{"formula": "bare copper(111)", "case": "reaction Ir(MeCp)(chd) → Ir(chd)* + MeCp* (Ir(MeCp)(chd) = (1,3-cyclohexadiene)(methylcyclopentadienyl)iridium) at a full inhibitor layer of aniline (bound by aniline → C6H6N* + ½ H2; 5.4 per nm²), less one molecule per cell,, 10 Pa gas pressure, 1.48 nm² cell", "xc": "transition-state theory on r2SCAN+rVV10", "remark": "not checked against measurements; a surface atom is drawn up, over an unknown barrier; from a constrained structure, not a true saddle; the final products' energy is unknown; the inhibitors move aside, over an unknown barrier; with estimated vibrations", "log10 of the net rate per site in s⁻¹ at 150 °C, for this reaction in the absence of competing ones": -32.2, "log10 of the net rate per site in s⁻¹ at 250 °C, for this reaction in the absence of competing ones": -26.2, "log10 of the net rate per site in s⁻¹ at 350 °C, for this reaction in the absence of competing ones": -22.0}
{"formula": "bare ruthenium(0001)", "case": "reaction HfCl4 → HfCl3* + Cl* at a full inhibitor layer of imidazole (bound by imidazole → C3H3N2* + ½ H2; 4.4 per nm²), 10 Pa gas pressure, 1.57 nm² cell", "xc": "transition-state theory on r2SCAN+rVV10", "remark": "not checked against measurements; the inhibitors move aside, over an unknown barrier; the product can fall back, so it assumes a further step that takes 1 s; with estimated vibrations", "log10 of the net rate per site in s⁻¹ at 150 °C, for this reaction in the absence of competing ones": -6.5, "log10 of the net rate per site in s⁻¹ at 250 °C, for this reaction in the absence of competing ones": -5.3, "log10 of the net rate per site in s⁻¹ at 350 °C, for this reaction in the absence of competing ones": -5.2}
{"formula": "bare tungsten(110)", "case": "reaction C4H4N* + H2O → pyrrole + OH* at a full inhibitor layer of pyrrole (bound by pyrrole → C4H4N* + ½ H2; 4.7 per nm²), 10 Pa gas pressure, 1.48 nm² cell", "xc": "transition-state theory on r2SCAN+rVV10", "remark": "this method missed its lab check on layers' densities and losses; the loss may only thin the layer", "log10 of the net rate per site in s⁻¹ at 150 °C, for this reaction in the absence of competing ones": -1.7, "log10 of the net rate per site in s⁻¹ at 250 °C, for this reaction in the absence of competing ones": -1.3, "log10 of the net rate per site in s⁻¹ at 350 °C, for this reaction in the absence of competing ones": -1.1, "log10 of the net rate per site in s⁻¹ at 450 °C, for this reaction in the absence of competing ones": -0.9}
{"formula": "hydroxylated hexagonal La2O3(0001), with 10.0 OH per nm²", "case": "reaction O-H* + HfCl4 → O-HfCl3* + HCl, 1.20 nm² cell, gas at 10 Pa", "xc": "transition-state theory on HSE06-D3(BJ)//r2SCAN+rVV10", "remark": "r2SCAN+rVV10 missed its lab check on sticking probabilities; a higher saddle may lie on the way; includes a rearrangement of the surface; other bonds change too; the saddle may be that of another motion; the slab has a lower form; the surface has many forms, and lower ones may exist", "log10 k_fwd (k_fwd in s⁻¹, adsorbed reactant) at 250 °C": 0.7}
{"formula": "methylated amorphous SiO2 (a model of SiOCH), with 2.8 Si-CH3 and 1.4 OH per nm², carrying the product of O-H* + Mo(cht)(CO)3 → O-Mo(CO)3(cht·H)*", "case": "H2 adsorbed, slab cell with a surface area of 1.45 nm²", "xc": "r2SCAN+rVV10", "remark": "one patch of a glass that a learned potential made; the precursor's own reaction is doubtful; the slab may have a lower form", "d_min(H_mol–H_surf) [angstrom]": 2.37, "Bader charge of the adsorbate [e]": 0.00}
{"formula": "bare platinum(111)", "case": "HfCl4 adsorbed on a full inhibitor layer of pyridine (bound by pyridine → C5H4N* + ½ H2; 4.2 per nm²), less one molecule per cell,, slab cell with a surface area of 1.67 nm²", "xc": "optB88-vdW//r2SCAN+rVV10", "remark": "not checked against measurements; it binds more strongly between the inhibitors", "molecular E_ads, negative for exothermic adsorption [eV]": -0.92}
{"formula": "Si0.5Ge0.5(100)-(2×1):H (1 H per dimer atom)", "case": "reaction Ge-H* + SiH3Cl → Ge-Cl* + SiH4, 10 Pa gas pressure, 1.22 nm² cell", "xc": "transition-state theory on HSE06-D3(BJ)//r2SCAN+rVV10", "remark": "r2SCAN+rVV10 missed its lab check on sticking probabilities; one random arrangement of the alloy", "log10 of the net rate per site in s⁻¹ at 150 °C, for this reaction in the absence of competing ones": -13.7, "log10 of the net rate per site in s⁻¹ at 250 °C, for this reaction in the absence of competing ones": -10.9, "log10 of the net rate per site in s⁻¹ at 350 °C, for this reaction in the absence of competing ones": -8.9, "log10 of the net rate per site in s⁻¹ at 450 °C, for this reaction in the absence of competing ones": -7.4}
{"formula": "rutile SnO2(110) terminated by 4.7 terminal and 4.7 bridging OH groups per nm²", "case": "reaction O-H* + MoO2Cl2 → O-MoO2Cl* + HCl at a full inhibitor layer of (dimethylamino)trimethylsilane (bound by SiMe3(NMe2) + H* → SiC3H9* + C2H7N; 2.3 per nm²), slab cell with a surface area of 1.29 nm²", "xc": "r2SCAN+rVV10", "remark": "not checked against measurements; sensitive to the slab's thickness", "E(separated products) − E(separated reactants) [eV]": 1.01}
{"formula": "bare (110) face of RuO2", "case": "reaction HfCl4 → HfCl3* + Cl* at a full inhibitor layer of aniline (bound by aniline → C6H6N* + H*; 1.7 per nm²), slab cell with a surface area of 1.18 nm²", "xc": "optB88-vdW//r2SCAN+rVV10", "remark": "not checked against measurements; an unconfirmed saddle; its electronic state is in doubt; r2SCAN+rVV10's magnetism here may be an artefact; the inhibitors move aside, over an unknown barrier", "energy of the transition state with respect to the separated reactants [eV]": -2.85, "barrier height measured from the adsorbed state [eV]": 0.00, "transition-state energy difference between the inhibited and uninhibited surfaces (inhibited − uninhibited, each at its best site) [eV]": 0.31}
{"formula": "amorphous HfO2 with 6.7 OH per 100 Å² of surface", "case": "reaction [C6H6N]* + InMe3 → Me* + [C6H6N]InMe2 (InMe3 = trimethylindium) at a full inhibitor layer of aniline (bound by aniline + OH* → C6H6N* + H2O; 4.2 per nm²), less one molecule per cell,, 10 Pa gas pressure, 1.19 nm² cell", "xc": "transition-state theory on rev-vdW-DF2//r2SCAN+rVV10", "remark": "not checked against measurements; from a constrained structure, not a true saddle; one patch of a glass that a learned potential made; the products lie above the transition state; with estimated vibrations", "log10 of the net rate per site in s⁻¹ at 150 °C, for this reaction in the absence of competing ones": -8.5, "log10 of the net rate per site in s⁻¹ at 250 °C, for this reaction in the absence of competing ones": -7.4, "log10 of the net rate per site in s⁻¹ at 350 °C, for this reaction in the absence of competing ones": -6.6}
{"formula": "hydroxylated (0001) face of hexagonal wurtzite ZnO with OH in bridging positions at 5.6 groups per nm²", "case": "reaction MoCl5 → MoCl4* + Cl* at a full inhibitor layer of (dimethylamino)trimethylsilane (bound by SiMe3(NMe2) + H* → SiC3H9* + C2H7N; 2.8 per nm²), slab cell with a surface area of 1.44 nm²", "xc": "r2SCAN+rVV10", "remark": "not checked against measurements; in the adsorbed product the ligand only bridges to the surface; the polar slab has an unscreened field", "ΔE, separated reactants → adsorbed products [eV]": -0.49}
{"formula": "OH- and NH-terminated β-Si3N4(0001) (6.0 OH/nm², 6.0 NH/nm²)", "case": "trimethoxy(propyl)silane adsorbed, 10 Pa gas pressure, 1.50 nm² cell", "xc": "transition-state theory on ωB97M-V//r2SCAN+rVV10", "remark": "not checked against measurements; the slab has a lower form", "common logarithm of the fraction of sites occupied by the intact molecule at equilibrium at 250 °C, disregarding reactions": -5.3}
{"formula": "bare Ge(100), with buckled dimers (p(2×2))", "case": "reaction Ge2H6 → GeH3* + GeH3*, 1.28 nm² cell, gas at 10 Pa", "xc": "transition-state theory on HSE06-D3(BJ)//r2SCAN+rVV10", "remark": "r2SCAN+rVV10 missed its lab check on sticking probabilities; a lower path may exist; an approximate top, which may be no true saddle", "log10 of the net rate per site in s⁻¹ at 150 °C, for this reaction in the absence of competing ones": 2.8, "log10 of the net rate per site in s⁻¹ at 250 °C, for this reaction in the absence of competing ones": 2.3, "log10 of the net rate per site in s⁻¹ at 350 °C, for this reaction in the absence of competing ones": 2.0, "log10 of the net rate per site in s⁻¹ at 450 °C, for this reaction in the absence of competing ones": 1.8}
{"formula": "bare (100) face of TiN", "case": "reaction C4H7O* + H2O → butanal + OH* at a full inhibitor layer of butanal (bound by butanal → C4H7O* + ½ H2; 5.6 per nm²), 10 Pa gas pressure, 1.78 nm² cell", "xc": "transition-state theory on r2SCAN+rVV10", "remark": "this method missed its lab check on layers' densities and losses; includes a rearrangement of the surface", "Arrhenius activation energy E_a with the adsorbed state as initial state, T = 250 °C [eV]": 0.61, "log10(A / s⁻¹) for the reaction from the adsorbed state at 250 °C": 13.8, "log10 k_fwd (k_fwd in s⁻¹, adsorbed reactant) at 250 °C": 7.9}
{"formula": "bare Mo(110)", "case": "MoCl5 adsorbed on a full inhibitor layer of benzenethiol (bound by PhSH → C6H5S* + ½ H2; 2.0 per nm²), less one molecule per cell,, 1.54 nm² cell, gas at 10 Pa", "xc": "transition-state theory on rev-vdW-DF2//r2SCAN+rVV10", "remark": "not checked against measurements; its electronic state is in doubt; with estimated vibrations", "common logarithm of the fraction of sites occupied by the intact molecule at equilibrium at 400 °C, disregarding reactions": 0.0}
{"formula": "bare (110) face of NiAl", "case": "reaction Ru(dmbd)(CO)3 → Ru(dmbd)(CO)2* + CO* (Ru(dmbd)(CO)3 = tricarbonyl(2,3-dimethylbutadiene)ruthenium), slab cell with a surface area of 0.92 nm²", "xc": "r2SCAN+rVV10", "remark": "this method missed its lab check on barriers; a higher saddle may lie on the way; the adsorbed molecule has a nearly broken bond", "barrier height measured from the adsorbed state [eV]": 0.00}
{"formula": "a-Al2O3 surface covered with fluorine at 7.2 atoms/nm²", "case": "tricarbonyl(2,3-dimethylbutadiene)ruthenium adsorbed, slab cell with a surface area of 1.11 nm²", "xc": "r2SCAN+rVV10", "remark": "one patch of a glass that a learned potential made; the slab has a lower form", "shift in the slab cell's dipole moment caused by adsorption (positive end towards vacuum counted as positive) [e Å]": 0.62, "zero-point energy (ZPE) contribution to the adsorption energy [eV]": 0.04, "harmonic ΔS of adsorption at 250 °C and 1 bar [J/(mol K)]": -204}
{"formula": "amorphous Ta2O5 with 4.7 OH per 100 Å² of surface", "case": "reaction O-H* + Ru(EtCp)(dmpd) → O-Ru(EtCp)* + Hdmpd (Ru(EtCp)(dmpd) = (2,4-dimethylpentadienyl)(ethylcyclopentadienyl)ruthenium), 10 Pa gas pressure, 1.27 nm² cell", "xc": "transition-state theory on HSE06-D3(BJ)//r2SCAN+rVV10", "remark": "r2SCAN+rVV10 missed its lab check on sticking probabilities; a lower path may exist; one patch of a glass that a learned potential made; the product can fall back, so it assumes a further step that takes 1 s; the saddle may be that of another motion; the slab has a lower form", "log10 of the net rate per site in s⁻¹ at 250 °C, for this reaction in the absence of competing ones": -2.6, "log10 of the net rate per site in s⁻¹ at 350 °C, for this reaction in the absence of competing ones": -0.8, "log10 of the net rate per site in s⁻¹ at 450 °C, for this reaction in the absence of competing ones": 0.0}
{"formula": "Si(110), with one H on each top Si atom", "case": "Ge2H6 adsorbed, 1.25 nm² cell", "xc": "r2SCAN+rVV10", "shift in the slab cell's dipole moment caused by adsorption (positive end towards vacuum counted as positive) [e Å]": 0.00, "zero-point energy (ZPE) contribution to the adsorption energy [eV]": 0.01, "harmonic ΔS of adsorption at 250 °C and 1 bar [J/(mol K)]": -139}
{"formula": "bare Co(0001)", "case": "reaction Ru(chd)(CO)3 → Ru(chd)(CO)2* + CO* (Ru(chd)(CO)3 = tricarbonyl(1,3-cyclohexadiene)ruthenium), 0.84 nm² cell", "xc": "optB88-vdW//r2SCAN+rVV10", "remark": "not checked against measurements; a structure isn't fully relaxed", "annealed-surface reaction energy, separated reactants to adsorbed products [eV]": -3.10}
{"formula": "hydroxylated monoclinic ZrO2(-111), with 4.5 bridging OH per nm², carrying the product of O-H* + Ru(cymene)(chd) → O-Ru(cymene)(chd·H)*", "case": "reaction Ru(cymene)(chd·H)* + H2 → Ru(chd·H)(H2)* + cymene (with the co-reactant's H-H bond parted), 1.33 nm² cell, gas at 10 Pa", "xc": "transition-state theory on rev-vdW-DF2//r2SCAN+rVV10", "remark": "not checked against measurements; a higher saddle may lie on the way; a lower path may exist; the saddle covers only part of the step", "log10 k_fwd (k_fwd in s⁻¹, adsorbed reactant) at 250 °C": 5.8}
{"formula": "bare C54-TiSi2(001)", "case": "reaction MoO2Cl2 → MoO2Cl* + Cl* at a full inhibitor layer of bis(dimethylamino)dimethylsilane (bound by SiMe2(NMe2)2 → SiC4H12N* + C2H6N*; 1.3 per nm²), less one molecule per cell,, 1.57 nm² cell", "xc": "r2SCAN+rVV10", "remark": "not checked against measurements; other bonds change too; the slab has a lower form", "ΔE, separated reactants → adsorbed products [eV]": -6.44}
{"formula": "wz-CoO(0001) with 5.7 bridging OH nm⁻², as a model of the native oxide on cobalt", "case": "reaction C3H9OSi* + H2O → C3H10OSi + OH* at a full inhibitor layer of (dimethylamino)trimethylsilane (bound by SiMe3(NMe2) + H* → SiC3H9* + C2H7N; 2.8 per nm²), 10 Pa gas pressure, 1.40 nm² cell", "xc": "transition-state theory on HSE06-D3(BJ)//r2SCAN+rVV10", "remark": "r2SCAN+rVV10 missed its lab check on layers' densities and losses; a higher saddle may lie on the way; includes a rearrangement of the surface; the saddle may be that of another motion; the top comes before the co-reactant splits", "log10 of the net rate per site in s⁻¹ at 150 °C, for this reaction in the absence of competing ones": -4.7, "log10 of the net rate per site in s⁻¹ at 250 °C, for this reaction in the absence of competing ones": -3.3, "log10 of the net rate per site in s⁻¹ at 350 °C, for this reaction in the absence of competing ones": -2.7, "log10 of the net rate per site in s⁻¹ at 450 °C, for this reaction in the absence of competing ones": -2.3}